First-principles data

At the HSE06+BSE level, monoclinic CaAl2O4 (P2_1/m, monoclinic) (+0.8% biaxial strain parallel to (001)) shows a refractive index at 589 nm including excitonic effects of 1.844. Experiment gives unstrained CaAl2O4 (P21/c) a refractive index of 1.643 (at 589 nm, single value).
At the r2SCAN level, monoclinic TaNb5N3 (Cm, monoclinic) shows a ρ(300 K) of 34.3 μΩ-cm.
At the PBEsol+D3 level, trigonal KMgPCl6 (P312, trigonal) shows a volume of 25.6 Å^3/atom.
At the SevenNet-l3i5+D3(BJ) (machine-learned potential) level, Hf2ZrS4Se2 (P3m1) shows a polycrystalline shear modulus in the Voigt-Reuss-Hill approximation of 25.77 GPa, an E_VRH of 64.40 GPa, a C11 of 119.9 GPa, a C12 of 32.84 GPa, a C13 of 16.27 GPa and a C33 of 51.99 GPa.
According to PBEsol, monoclinic HfSn2GeO8 (C2/m, monoclinic) has a volume of 11.5 Å^3/atom.
At the r2SCAN level, tetragonal YTi2InC (P4/mmm, tetragonal) (using the ScTi2InC cell parameters) shows a ρλ figure of merit for c-axis transport of 15.66 10⁻¹⁶ Ω m².
According to r2SCAN, Hf2Sn (I4/mmm) (on the lattice of Ti2Sn) (remark: without LO-TO splitting) has an ω_max(Γ) of 199 cm-1.
At the r2SCAN level, orthorhombic InGa2Sb3 (Cmc2_1, orthorhombic) shows a unit-cell parameter a of 4.424 angstrom, a b of 22.95 angstrom, a lattice parameter c of 7.291 angstrom, a density of 5.558 g cm⁻³ and a mean distance to the closest neighbouring atom of 2.682 angstrom.
At the PET-OMat-S (machine-learned potential) level, tetragonal NbPd5Zn (P4/mmm, tetragonal) shows a C44 of 72.45 GPa, a VRH Poisson's ratio of 0.322, a speed of sound (longitudinal, polycrystalline) of 4.671 km/s, a transverse elastic wave velocity in the polycrystal of 2.395 km/s and a θD from the mean sound velocity of 316.0 K.
At the r2SCAN+D4 level, rhombohedral In2Al5Sb7 (R3m, rhombohedral) shows a volume of 30.7 Å^3/atom.
According to PBEsol, SnS2 (I-42d) has a volume of 27.7 Å^3/atom.
At the PBEsol level, cubic PdPtGe (F-43m, cubic) shows a lowest zone-centre optic mode frequency (negative when imaginary) of 157.9 cm-1.
At the r2SCANh level, monoclinic LiSe2 (P2_1/c, monoclinic) shows a computed electronic band gap of 0.96 eV.
According to LDA, trigonal Hf3S4Se2 (P3m1, trigonal) has a computed electronic band gap of 0.53 eV.
At the PBEsol level, orthorhombic HgSiSe (Pmn2_1, orthorhombic) (remark: doubtful) shows a density of 7.792 g cm⁻³.
At the r2SCAN level, cubic BaPt4Al (F-43m, cubic) shows a lowest zone-centre optic mode frequency (negative when imaginary) of -88.18 cm-1.